Crystal & Symmetry & Case & Theory & Remark & Result \\
\hline
TiSi$_2$O$_6$ glass & - & one Ne atom & r2SCAN on r2SCAN+rVV10 geometries & not checked against measurements; a learned potential made the glass; in some cells counted from a lower form of the glass & ΔE$_{sol}$ (free gas → lowest-energy site, negative if exothermic, median over 5 cells) -0.07 eV \\
SiO$_2$/4H-SiC(11$\bar{2}$0) structure after nitridation & - & Si atom (bonded to 1 H at 1.78 Å and 4 C at 1.89 to 1.95 Å; bonded to the added H; 6.8 Å into the 4H-SiC from the interface) at interstitial H (charge -1; 6.8 Å into the 4H-SiC from the interface) in a stack & HSE06 & one small model of the interface & IAO-derived net atomic charge q(Si) in the ground state 1.05 e \\
Ru & Fm-3m & in hydrostatic tension & r2SCAN & run without spin, though a magnetic state lies lower at the highest stress; past the first instability in r2SCAN & minimum Christoffel stiffness over all directions and polarisations (4% mean linear strain) 93.2 GPa; minimum Christoffel stiffness over all directions and polarisations (8% mean linear strain) 69.0 GPa; minimum Christoffel stiffness over all directions and polarisations (12% mean linear strain) 51.0 GPa \\
bare Pt(111) & - & ordered monolayer of the phosphonic acid C12H11O3P (R-PO(OH)2 → RPO3H* + ½ H2, R = biphenyl-4-yl), 5 molecules per nm², 2 per cell & rev-vdW-DF2 & this kind of calculation missed its lab check; such changes were mostly too negative; includes a rearrangement of the surface & work function shift relative to the uncoated surface -2.75 eV \\
Ga_i in amorphous W$_{50}$Si$_{20}$N$_{30}$ & - & relaxed from the largest voids, mean over sites & r2SCAN & this method missed its lab check; a learned potential made the glass; the glass settled further at some sites; some hops don't start from their lowest state; single hops understate the barrier to diffusion & lowest single-hop migration barrier 1.66 eV; E$_{sol}$ at the saddle point of the easiest hop, referenced to bulk Ga 2.40 eV \\
aqueous conversion of [Hg(SO4)(OH)(H2O)2]⁻ (distorted seesaw, singlet, ligand bound by 1 sulfuryl O) to [Hg(SO4)(OH)(H2O)]⁻ (T-shaped, singlet, ligand bound by 1 sulfuryl O) & - & balanced by liquid water; ligand, in any protonation state: sulfate & LC-ωPBE-D3(BJ)/SMD//B3LYP-D4 with no outer waters & not checked against measurements & standard Gibbs energy change at 25 °C -6.9 kJ mol⁻¹ \\
4H-SiC (P63mc) with Mg on 6.25% of the C sites (3.0×10²¹ cm⁻³) & - & periodic array of neutral dopants, site beside 4 Si (quasi-cubic), at the undoped r2SCAN lattice, site symmetry 1, no spin-orbit coupling & r2SCAN & not checked against measurements; the structure may be peculiar to so small a cell; another form is close in energy, and other methods may prefer it & computed second-lowest gap impurity band, mean position relative to the valence band maximum 2.31 eV; computed lower band edge of the next-to-lowest impurity band in the gap, above E$_V$ 2.08 eV; computed top of the second-lowest impurity-state band lying in the gap relative to the valence band maximum 2.49 eV; filling of the second-lowest dopant-induced band in the gap 100 %; Mg weight of the second-lowest in-gap impurity band 5 %; Mg-neighbor share of the second-lowest in-gap impurity band 42 % \\
germanium & - & complex of substitutional sulfur and substitutional silicon, at the measured lattice, charge +1, spin 1/2, about Cs symmetry, nucleus: Ge with 4 Ge at 2.42 to 2.44 Å, 2.42 Å from the atom with the most spin & HSE06 & the isotropic part lacks core polarization & isotropic hyperfine coupling A$_{iso}$ of the ⁷³Ge nucleus -0.01 MHz; ⁷³Ge dipolar hyperfine constant T (A∥ = a$_{iso}$ + 2T) -1.43 MHz \\
zinc monosulfide & F$\bar{4}$3m & Li interstitial at the (111) ISF, charge +1 & r2SCAN & - & lithium Bader net charge at the most energetically favourable site within the fault 0.89 e; shortest interatomic distance from Li at its lowest-energy position in the fault 2.452 angstrom; Bader charge of Li far from the fault 0.87 e; distance between Li and its closest neighboring atom, far from the fault 2.333 angstrom \\
gallium monophosphide & - & palladium substitutional on gallium, charge 0, spin 3/2, about Td symmetry, nucleus: Pd with 4 P at 2.36 Å, part of the defect and with the most spin & PBEsol on HSE06 geometries & the ground state is unsure & local spin population from Voronoi analysis 0.775 electrons \\
rhodium aluminide & Pm$\bar{3}$m & freestanding 0.43-nm-thick (111)-oriented thin film, 5 atomic layers, both faces Al-terminated, 300 K, current along [10-1] & RPBE on rescaled r2SCAN geometries & not checked against measurements & ballistic conductance divided by width (G$_b$/W) 3.06 G₀/nm; ballistic conductance per unit cross-sectional area 0.544 ×10¹⁵ S/m²; ballistic conductance per unit area relative to bulk 1.30; relative conductivity σ/σ$_{bulk}$ (constant-τ approximation, same τ for both) 0.818 \\
Ir_i in amorphous ZrO$_2$ & - & Fermi level at mid-gap & DD-PBE0 on r2SCAN geometries & not checked against measurements; a learned potential made the glass & stable charge state q 3 e \\